{"compound": "SbNbO4", "space_group": "I41/a", "method": "DFT (r2SCAN)", "ΔHf [eV atom⁻¹]": -2.14}
{"compound": "CdZnSSe", "space_group": "Pmm2", "method": "DFT (r2SCAN)", "D_calc [g/cc]": 5.005, "mean nearest-neighbour (NN) spacing [angstrom]": 2.436, "lattice parameter a [angstrom]": 4.029, "lattice constant b [angstrom]": 4.079, "c-axis length [angstrom]": 5.829, "mean Zn-site bond distance (CN = 4) [angstrom]": 2.414}
{"compound": "GaB7N8", "space_group": "P3m1", "method": "hybrid DFT (HSE06)", "theoretical energy gap [eV]": 6.27}
{"compound": "HgCaCl2", "space_group": "R-3m", "system": "sheared by +1.12% between the [0001] and [11-20] axes", "method": "hybrid DFT (HSE06)", "theoretical energy gap [eV]": 3.61}
{"compound": "Zn2CaP2", "space_group": "P-3m1", "method": "hybrid DFT (HSE06)", "theoretical minimum direct band gap [eV]": 1.888}
{"compound": "2H-tungsten ditelluride", "system": "uniaxial strain ε = -0.8% along [0001]", "method": "DFT (LDA)", "average volume per atom [Å^3/atom]": 24.0}
{"compound": "ZrCa6Se8", "space_group": "Fm-3m", "system": "biaxially strained by -1.5% in the (001) plane", "method": "AM05", "theoretical minimum direct band gap [eV]": 1.585}
{"compound": "Fe2Ba3S6", "space_group": "I4/mmm", "method": "DFT (r2SCAN)", "remark": "not the ground state", "lowest ω_opt(Γ) (< 0 if imaginary) [cm-1]": 43.39}
{"compound": "AlMgCa", "space_group": "P-62m", "method": "DFT (r2SCAN)", "average volume per atom [Å^3/atom]": 25.7}
{"compound": "cubic rubidium tantalate", "method": "PBEsol+SOC", "theoretical minimum direct band gap [eV]": 2.243}
{"compound": "BaSr3S4", "space_group": "Cmmm", "method": "DFT (r2SCAN)", "remark": "doubtful", "electron effective mass m* [m₀]": 0.43}
{"compound": "CuAlTe2", "space_group": "I-42d", "system": "-2.4% biaxial strain in the (001) plane, other dimensions held", "method": "hybrid DFT (HSE06)", "theoretical minimum direct band gap [eV]": 2.408, "energy difference ΔE with respect to the unstrained lattice [meV atom⁻¹]": 12.25, "mean biaxial stress (tension positive) [GPa]": -3.121, "expt.": "unstrained CuAlTe2 (I-42d): band gap = 2.06 eV (approximate)"}
{"compound": "In2Zn2LaBa", "space_group": "P-3m1", "method": "BLYP", "average volume per atom [Å^3/atom]": 30.9}
{"compound": "ZnRhV", "space_group": "P4/nmm", "system": "biaxially strained by -3% in the (001) plane", "method": "optB88-vdW", "remark": "doubtful: the average over energy may be far from the value at the Fermi level itself, and can even change the other way", "D(E) averaged from about 0.2 eV below to about 0.2 eV above EF [states/eV per atom]": 0.754}
{"compound": "BiAgSr", "space_group": "I41md", "method": "HISS", "D(E) averaged from about 0.2 eV below to about 0.2 eV above EF [states/eV per atom]": 0.067}
{"compound": "Co2IrTi", "space_group": "P4/mmm", "method": "PET-OMat-S (machine-learned potential)", "remark": "without LO-TO splitting", "maximum zone-center phonon frequency (no LO-TO splitting) [cm-1]": 263}